Calculated properties

Compound & Case & Theory & Remark & Nuclear quadrupole coupling constant e²qQ/h of ⁶³Cu [MHz] & Quadrupolar asymmetry parameter η$_{Q}$ \\
\hline
bixbyite indium sesquioxide & Cu at the In position ($\mathrm{Cu_{In}}$), charge +1, spin 3/2, on the In site with 6 O at a mean 2.18 Å, about C1 symmetry, nucleus: Cu with 6 O at 1.99 to 2.08 Å, part of the defect and with the most spin & HSE06 & not checked against measurements; the ground state is unsure & 6.30 & 0.86 \\